Simulation summary

| Formula | Functional | Remark | ΔEr (each adsorbed species calculated separately) [eV] |
|---|---|---|---|
| cyclo[C(C(CH2)(CH3))CH(O)CHC(CH2)CHCH](ads) → cyclo[C(C(CH2)2)CH(O)CHC(CH2)CHCH](ads) + H(ads) on Ru(0001) | RPBE//rev-vdW-DF2 | not checked against measurements | -0.56 |
| CH3NH2(a) → CH3(a) + NH2(a) on the molybdenum (111) surface | optB88-vdW//rev-vdW-DF2 | not checked against measurements | -0.97 |